DFT results

r2SCAN meta-GGA predicts that Zr7GeO16 (P1) has a computed energy band gap of 4.21 eV.
r2SCAN meta-GGA gives CoRu<sub>3</sub>In (Cm, no. 8) a cell volume per atom of 14.4 Å3/atom.